First-principles data

compound & case & functional & remark & ΔE_ads before reaction (negative if bound) [eV] \\
\hline
F-terminated Si(111) with one F per top-layer Si atom & etch step (*Si)3SiF + ClF(g) → (*Si)2SiF2 + *SiCl (ClF breaking the Si-Si back bond), surface area of 1.15 nm² per cell & r²SCAN+rVV10 & not checked against measurements & -0.18 \\